Calculated properties

r2SCAN+rVV10 run on Ag1 Sc1 Y2(110) surface (P4/mmm, no. 123), 4.9 Å film finished: surface energy γ = 1.0 J/m2
HISS run on Al1 Mo1 Ni1 Ta1(110) surface (F4̄3m, no. 216), 8.7 Å film (remark: doubtful: it includes the strain energy of another functional's geometry) finished: surface energy γ = 2.6 J/m2
PET-OMAD-S (machine-learned potential) run on Ga5 Zr3(100) surface (Cmcm, no. 63), 8.8 Å film finished: surface energy γ = 1.9 J/m2
PBEsol run on Mg1 Rh2 Ta1(100) surface (I4/mmm, no. 139), 4.2 Å film finished: surface energy γ = 1.9 J/m2
LDA run on In1 Pd1 U1(101̄0) surface (P6̄2m, no. 189), 6.2 Å film finished: surface energy γ = 1.7 J/m2
LDA run on TiAgCuAl (P4mm), (110) surface, 6.0 Å film (remark: doubtful: it includes the strain energy of another functional's geometry) finished: surface energy γ = 1.9 J/m2
HISS+SOC run on Bi1 Br5 Sr4(100) surface (C2/m, no. 12), 9.2 Å film (remark: doubtful: it includes the strain energy of another functional's geometry) finished: surface energy γ = 0.2 J/m2
r²SCAN run on YCu4As2 (P42/mnm), (100) surface, 3.7 Å film finished: surface energy γ = 1.2 J/m2
PET-MAD-S 1.6 (machine-learned potential) run on Ba1 Bi1 Cu1(112̄0) surface (P6̄m2, no. 187), 9.3 Å film finished: surface energy γ = 0.7 J/m2
BEEF-vdW run on F6 In2 Zr1(010) surface (C2/m, no. 12), 7.7 Å film (remark: doubtful: it includes the strain energy of another functional's geometry) finished: surface energy γ = 0.2 J/m2
PET-OMat-S (machine-learned potential) run on Ni3 Sn1(100) surface (I4/mmm, no. 139), 5.6 Å film finished: surface energy γ = 1.7 J/m2
HSE06 run on Ti2W (P21/m), (010) surface, 11.2 Å film (remark: doubtful: it includes the strain energy of another functional's geometry) finished: surface energy γ = 2.3 J/m2
MACE-MPA-0 (machine-learned potential) run on Hf2 N2 Ti1 Zr1(010) surface (Amm2, no. 38), 15.0 Å film finished: surface energy γ = 2.0 J/m2
MACE-MPA-0 (machine-learned potential) run on Ni1 Sn1(101̄1) surface (P6/mmm, no. 191), 8.3 Å film finished: surface energy γ = 1.1 J/m2
HSE06 run on Pd5 Pt1(100) surface (C2/m, no. 12), 6.7 Å film (remark: doubtful: it includes the strain energy of another functional's geometry) finished: surface energy γ = 1.4 J/m2
HSE06 run on Cd1 S2 Te3 Zn4(112̄0) surface (R3m, no. 160), 8.3 Å film finished: surface energy γ = 0.2 J/m2
LDA (VWN) run on NiAu8 (I4/mmm), (001) surface, 8.0 Å film (remark: doubtful: it includes the strain energy of another functional's geometry) finished: surface energy γ = 1.5 J/m2
PBEsol run on Au2 Ga1 Sc1 Zn2(112̄0) surface (P3̄m1, no. 164), 6.7 Å film finished: surface energy γ = 1.1 J/m2
HISS run on Be1 N2 O1 Sr3(110) surface (P4/mmm, no. 123), 10.6 Å film (remark: doubtful: it includes the strain energy of another functional's geometry) finished: surface energy γ = 0.6 J/m2
HISS run on Sc4 Zn1 Zr1(110) surface (P4/mmm, no. 123), 9.1 Å film (remark: doubtful: it includes the strain energy of another functional's geometry) finished: surface energy γ = 1.3 J/m2
LDA run on Ti3Cu (P4/mmm), (110) surface, 6.1 Å film (remark: doubtful: it includes the strain energy of another functional's geometry) finished: surface energy γ = 2.1 J/m2
HSE06 run on Ag4 Au1 Pd1(010) surface (C2/m, no. 12), 4.1 Å film (remark: doubtful: it includes the strain energy of another functional's geometry) finished: surface energy γ = 1.0 J/m2
LDA run on BaAl2Te4 (P4/nbm), (100) surface, 4.2 Å film (remark: doubtful: it includes the strain energy of another functional's geometry) finished: surface energy γ = 0.3 J/m2
PBEsol run on Cr3 Si4(110) surface (I4/mmm, no. 139), 8.5 Å film finished: surface energy γ = 2.1 J/m2
MACE-MPA-0 (machine-learned potential) run on Al5 Nb1 Ni4(101) surface (P4/mmm, no. 123), 8.4 Å film finished: surface energy γ = 2.3 J/m2
r²SCAN run on Cr1 Hf2 N3(001) surface (Immm, no. 71), 9.2 Å film finished: surface energy γ = 2.8 J/m2
EAM (force field) run on NiAgCu5 (R3m), (11-20) surface, 6.5 Å film finished: surface energy γ = 1.5 J/m2
WC run on Al3 Cu3 Pt4(112̄0) surface (P3m1, no. 156), 6.2 Å film (remark: doubtful: it includes the strain energy of another functional's geometry) finished: surface energy γ = 1.7 J/m2
PET-OMat-S (machine-learned potential) run on NbWMo4 (Cmm2), (010) surface, 11.2 Å film finished: surface energy γ = 2.8 J/m2
PET-MAD-S 1.6 (machine-learned potential) run on Ca4 S5 Sr1(100) surface (C2/m, no. 12), 17.5 Å film finished: surface energy γ = 1.3 J/m2
HISS+SOC run on Cu1 S1 Te1 Y1(010) surface (P2₁/c, no. 14), 3.7 Å film (remark: doubtful: it includes the strain energy of another functional's geometry) finished: surface energy γ = 0.6 J/m2
SevenNet-0 (machine-learned potential) run on Co1 Si2 Y2(010) surface (C2/m, no. 12), 6.1 Å film finished: surface energy γ = 1.4 J/m2